First-principles data

| Crystal | Space group | System | Theory | Remark | Result |
|---|---|---|---|---|---|
| tetragonal (P4mm) KNbO₃(001) sandwiched between short-circuited Pt(001) electrodes | - | 17 cation planes thick, ending in KO, fcc Pt strained to fit the film, abrupt single-domain model | r2SCAN+rVV10 | not checked against measurements | polarisation along the film normal at mid-thickness as a proportion of its bulk value 73 % |
| clean TiO₂ anatase (101) | - | ordered monolayer of the phosphonic acid C11H25O3P (R-PO(OH)2 → RPO3H* + H*, R = undecyl, H* on a surface anion) | r2SCAN+rVV10 on rev-vdW-DF2 geometries | this kind of calculation missed its lab check; at one density or more, protons moved, so the layer isn't quite the equation's product | coverage Γ of lowest E per molecule (tested at 2.58, 3.45 and 5.17) 2.58 molecules/nm² |
| Si0.5Ge0.5(100)-(2×1), with one H on each dimer atom | - | band of the antisymmetric Hf-N stretch of N bonded to two C and Hf (mixed with the rock of CH3 bonded to N; 2 modes per cell) at the reacting site after the step Si-H* + Hf(NMe2)4 → Si-Hf(NMe2)3* + HNMe2, 1.2 nm² cell | PBEsol | one random arrangement of the alloy; the product may have lower forms | average bond length for the stretching mode 2.005 Å |
| La,F-codoped polar orthorhombic HfO₂ (Pca2₁) with La on 3.12% of cation sites and F on 1.56% of anion sites | - | zero external stress, random alloy modelled by one Hf₃₁LaO₆₃F SQS | r2SCAN+rVV10 | - | ECN(La) 6.8; mean bond distance of La to its bonded neighbours 2.355 Å; ECN(Hf) 6.8; mean bond distance of Hf to its bonded neighbours 2.133 Å; ECN(O) 3.4; mean bond distance of O to its bonded neighbours 2.135 Å |
| gas-phase dissociative electron attachment e⁻ + GeCl2(NMe2)2 → GeCl(NMe2)2⁻ + Cl | - | - | PBE0-D3(BJ)//ωB97X-D3(BJ) | not checked against measurements | thermochemical threshold Eth(0 K) 1.68 eV |
| gas-phase reaction GaMe2(NEtMe) → GaMe(NEtMe) + Me | - | - | ωB97M-V//PBE0-D3(BJ) | not checked against measurements | DH_298 (bond dissociation enthalpy) 323.1 kJ mol⁻¹; Gibbs energy change on reaction at 298 K and 1 bar 279 kJ mol⁻¹; Gibbs energy change on reaction at 500 K and 1 bar 247 kJ mol⁻¹; Gibbs energy change on reaction at 700 K and 1 bar 215 kJ mol⁻¹ |
| amorphous In-Ga-Zn oxide (In:Ga:Zn = 1:2:1) | - | O atom (bonded to 2 In and 1 Ga; to 2 In and 2 Ga without the defect; 2.52 Å from the defect) at interstitial H (charge -1; as a hydroxyl; nearest metals Ga at 2.4 Å, In at 2.5 Å, Ga at 2.8 Å, Ga at 2.9 Å and In at 3.0 Å) | r2SCAN | not checked against measurements; a learned potential made the glass; it may ionize in a larger cell; metals trap two of the electrons, and in HSE06 such forms are almost never as stable as charge +1; includes a lasting rearrangement of the glass; without the cell's charged background, about 0.2 eV higher per unit of positive charge; with the core hole its sign may differ | initial-state chemical shift of the O 1s binding energy from its mean in the defect-free film -0.66 eV; initial-state O 1s core-level shift (CLS) from the same atom's binding energy in the pristine structure -0.53 eV |
| step in which adsorbed RhCl(PF₃)₂ and adsorbed Si react to give adsorbed Rh(PF₃)₂ and adsorbed SiCl on Rh(211) | - | - | RPBE//rev-vdW-DF2 | a bond is so stretched that an adsorbate may be little more than its pieces; the barrier may be far too high, as the path may not begin at the reactant's lowest pose; only an estimate, as no saddle converged; further bonds break past the saddle | activation barrier with respect to the separately adsorbed reactants 1.15 eV |
| a-In-Ga-O (cation ratio In:Ga = 1:5) | - | Ga atom (bonded to 4 O; 2.63 Å from the defect) at interstitial H (charge -1; as a hydroxyl; nearest metals Ga at 2.6 Å, Ga at 2.6 Å, In at 2.8 Å, Ga at 3.1 Å and Ga at 3.1 Å) | LAK on r2SCAN geometries | such values missed their lab check; a learned potential made the glass; metals trap two of the electrons, and in HSE06 such forms are almost never as stable as charge +1 | C_Q(⁷¹Ga) -14.6 MHz |
| amorphous InGaZnO_x (In/Ga/Zn molar ratio 5/1/3) | - | O atom (bonded to 3 In and 1 Zn; to 3 In without the defect; 3.58 Å from the defect) at interstitial H (charge -1; as H on metal; nearest metals Zn at 1.7 Å, In at 1.9 Å, In at 2.9 Å, Zn at 3.1 Å and In at 3.5 Å) | HSE06 on r2SCAN geometries | such values missed their lab check; a learned potential made the glass; usually not the lowest form at this charge; includes a lasting rearrangement of the glass | ¹⁷O QCC (C_Q) 3.81 MHz |
| non-crystalline Si₃N₄ with areal densities of 4.3 F and 4.3 NH per square nanometre | - | reaction aniline → NHPh* + H* (by N-H scission, opening one of the surface's Si-N bonds), lateral cell area: 1.16 nm² | r2SCAN+rVV10 | one patch of a glass that a learned potential made; the slab has a lower form | net Bader charge of the reacting Si atom at the TS 3.14 e; net Bader charge of the reacting H atom at the TS 0.46 e |
| SiHCl₃ on am-InGaZnO₄ with a surface OH concentration of 6.9×10¹⁴ cm⁻² | - | molecular adsorption, coverage 0.86 nm⁻² | ωB97M-V//r2SCAN+rVV10 | not checked against measurements; one small patch, and a learned potential made the glass; the surface is metastable, as it has a lower form; at best metastable, as a reacted form is lower in r2SCAN+rVV10; a bond of the surface opens | ΔE_ads (negative means binding) -1.28 eV |
| P42/nmc tetragonal HfO₂ containing 6.25% yttrium and 6.25% niobium on the metal sites | - | coherent with the (001) plane of the polar phase at 0% biaxial strain, in its own most stable orientation, one SQS supercell (Hf₂₈Y₂Nb₂O₆₄) | r2SCAN+rVV10 | the tetragonal cell is distorted, and is tetragonal only on average | ECN(O) 3.1; mean bond distance of O to its bonded neighbours 2.120 Å |
| an isolated pair of neutral Ca and As atoms | - | lowest electronic state found, the interaction energy over the bare nuclei's repulsion | scalar-relativistic r2SCAN | not checked against measurements | screening function at r = 0.2 Å 0.253; screening function at r = 0.25 Å 0.192; screening function at r = 0.3 Å 0.150; screening function at r = 0.35 Å 0.120; screening function at r = 0.4 Å 0.0985; screening function at r = 0.45 Å 0.0801 |
| wurtzite GaN co-doped with Mg (8.33% of cation sites) and Ge (8.33% of cation sites) | - | zero external stress, random alloy modelled by one Ga₄₀Mg₄Ge₄N₄₈ SQS | HSE06 | this method missed its lab check | computed VBM–CBM gap (counting any defect levels) 2.86 eV |
| second intermediate in the aqueous cleavage of the Ti-N bond of Ti(OH)3-NHTi(OH)3 (a cluster model of the oxidised surface of a nitride of Ti) by HF2⁻ with NH4⁺ | - | 3 further explicit waters, etchant at 1 mol/L, its parts already together, a path on which the metal first binds the new group; at this point: with the bond whole and a new group other than water on the metal | B3LYP-D4/C-PCM | - | Ti–N_LG distance (LG: leaving group) 2.215 Å |
| Ni + Kr system (two neutral atoms in free space) | - | for the lowest state found, signed by the polarity of the krypton end | scalar-relativistic r2SCAN | - | dipole moment function μ(R) at R = 1.2 Å -1.49 D; dipole moment function μ(R) at R = 1.3 Å -1.47 D; dipole moment function μ(R) at R = 1.4 Å -1.30 D; dipole moment function μ(R) at R = 1.5 Å -1.03 D; dipole moment function μ(R) at R = 1.6 Å -0.72 D; dipole moment function μ(R) at R = 1.8 Å -0.05 D |
| methylated amorphous SiO₂ as a model for SiOCH, with 2.8 Si–CH₃ nm⁻² and 1.4 OH nm⁻² | - | reaction O-H* + Ru(PhEt)(Et-chd) → O-Ru(PhEt)(Et-chd·H)* (Ru(PhEt)(Et-chd) = (1-ethyl-1,4-cyclohexadiene)(ethylbenzene)ruthenium) at a full inhibitor layer of (dimethylamino)trimethylsilane (bound by SiMe3(NMe2) + H* → SiC3H9* + C2H7N; 0.7 per nm²), lateral cell area: 1.45 nm² | rev-vdW-DF2//r2SCAN+rVV10 | not checked against measurements; a spectator ligand has slipped on or left its metal; crowded by its periodic images; one patch of a glass that a learned potential made; the slab may have a lower form | energy barrier with respect to the adsorbed state 2.19 eV |
| MoN | Pnma | Si migration by the vacancy mechanism, on Mo's site, paired with a vacancy of Mo, axes b < c < a | r2SCAN | this method missed its lab check; the perfect host can distort, which makes this less sure; a structure wasn't relaxed in its final electronic state; may not be converged with the cell's size | activation energy of diffusion at a fixed vacancy concentration 2.00 eV |
| gas-phase dissociative ionization e⁻ + Ru(EtCp)Et(CO)2 → Ru(EtCp)Et(CO)⁺ + CO + 2 e⁻ | - | - | ωB97M-V//ωB97X-D3(BJ) | not checked against measurements | thermochemical threshold Eth(0 K) 8.27 eV |
| P42/nmc tetragonal ZrO₂ containing 25% tin on the metal sites | - | zero external stress, random alloy modelled by one Zr₂₄Sn₈O₆₄ SQS | r2SCAN | the same calculation in r2SCAN+rVV10 missed its lab check; the tetragonal cell is distorted, and is tetragonal only on average; linear only in small fields | mean static dielectric constant at fixed strain 48.5; lowest principal low-frequency permittivity at constant strain, electronic plus ionic 17.8; intermediate principal component of the static permittivity tensor (clamped) 49.8; highest principal static relative permittivity at constant strain 77.8 |
| a-Ga-Zn-O (cation ratio Ga:Zn = 1:5) | - | O atom (bonded to 4 Zn; 3.25 Å from the defect) at interstitial H (charge +1; as a hydroxyl; nearest metals Zn at 2.3 Å, Zn at 2.4 Å, Zn at 2.5 Å, Zn at 2.7 Å and Zn at 3.0 Å) | LAK on r2SCAN geometries | such values missed their lab check; a learned potential made the glass; the sign means little, as η is near 1 | ¹⁷O QCC (C_Q) 1.53 MHz |
| gaseous Ta(NtBu)⁻ | - | triplet, anion of: (tert-butylimido)tantalum | B2GP-PLYP-D3(BJ)//ωB97X-D3(BJ) | the singlet is spin-contaminated, so the true gap is probably about twice this; spin-contaminated | singlet–triplet electronic energy gap (ES − ET) 0.20 eV |
| gas-phase reaction Si5H12 + HF → Si(SiH3)3F + SiH4 | - | - | CCSD(T)//PBE0-D3(BJ) | not checked against measurements | 298 K reaction enthalpy -83.2 kJ mol⁻¹ |
| amorphous In-Ga-Zn oxide (In:Ga:Zn = 3:1:1) | - | In atom (with a share of the trapped electrons; neighbours O at 2.12, 2.16, 2.33 and 2.39 Å; nearest metal Ga at 2.64 Å; 2.3 Å from the defect) at an O vacancy holding one H (charge -1; as H on metal; the missing O was bonded to 2 In and 2 Zn; nearest metals Zn at 2.0 Å, In at 2.3 Å, In at 2.4 Å, Ga at 2.5 Å and Zn at 2.6 Å) | LAK on r2SCAN geometries | such values missed their lab check, which had only other elements; a learned potential made the glass; it may ionize in a larger cell; metals trap two of the electrons, and in HSE06 such forms are almost never as stable as charge +1; the sign means little, as η is near 1 | C_Q(¹¹⁵In) 296 MHz; asymmetry parameter η of the electric field gradient tensor 0.98 |
| extra Ga atom in fluorosilicate glass (SiOF) with 7% F | - | q = +1 e, averaged over the simulation cells | HSE06 on r2SCAN geometries | not checked against measurements; the glass is a bond-switching model; a lower path may be missing | migration barrier over 10 Å from the lowest-energy site 0.88 eV |
| rutile TiO2 with 1 Al for Ti and 1 F for O in 8 formula units | - | lowest arrangement found, (110) film clamped to the lattice of SnO2, space group P1, the ideal rutile cell's axes a ≤ b | r2SCAN+rVV10 | not checked against measurements | length of lattice vector a 4.568 Å; lattice parameter b 4.591 Å; lattice constant c 3.201 Å; cell volume divided by the number of formula units 33.50 Å³; maximum deviation from 90° of the angles between lattice vectors 3.3 deg |
| short-circuited Mo(001)/Hf₀.₅Zr₀.₅O₂(001)/Mo(001) capacitor with the film in the ferroelectric Pca2_1 phase | - | 8 cation planes thick, ordered alloy, bcc Mo strained to fit the film, abrupt single-domain model, polarization counted from cubic fluorite, at the interface that the polarization points toward | r2SCAN+rVV10 | not checked against measurements; the electrode is strained by up to 5.6% | areal density of Hf(film)–Mo(electrode) contacts 15.1 per nm²; minimum distance between Hf in the film and Mo in the electrode 2.88 Å; avg. contact length, film Hf to electrode Mo 3.34 Å |
| NiAl | Pm-3m | compressive loading in the [100] direction, uniaxial stress state | r2SCAN | past the first instability in r2SCAN | stored elastic energy at 24% strain in compression 857.8 meV per atom; stored elastic energy at 26% strain in compression 1120.7 meV per atom; stored elastic energy at 28% strain in compression 1439.6 meV per atom; stored elastic energy at 30% strain in compression 1820.8 meV per atom |
| Bi-doped SiGe (F-43m, 3.7×10²⁰ cm⁻³, 1.56% of Si sites substituted) | - | long-range-ordered alloy, regularly spaced neutral dopants, constrained to the pristine r2SCAN cell, no SO coupling | TASK on r2SCAN geometries | not checked against measurements | dopant scattering strength for electrons 0.04 eV from the band edge at scattering vector 0.57 Å⁻¹, as rms matrix element times cell volume 80 eV Å³ |
| TaC | Fm-3m | substitutional cobalt impurity at the carbon site | r2SCAN | not checked against measurements | E_sol(Co), μ_Co = E_bulk(Co), μC = E(diamond) 3.20 eV |
| hydroxylated monoclinic HfO2(001), with 7.6 bridging OH per nm² | - | O atom (in ClMoO2; bonded to Mo) of the adsorbed product of the step O-H* + MoO2Cl2 → O-MoO2Cl* + HCl, coverage 0.95 per nm² | PBEsol ΔSCF on r2SCAN+rVV10 geometries | its lab check passed, but had no case like this; the product may have lower forms | O 1s BE (vs. E_vac of the adsorbate-free surface, one-point calibration to experiment) 535.76 eV; XPS chemical shift of O 1s from the substrate component 0.36 eV |